Compound  Space group  Theory  Average volume per atom [Å^3/atom]
ordered Zr0.75Ti0.25S2  R-3m  rev-vdW-DF2  22.2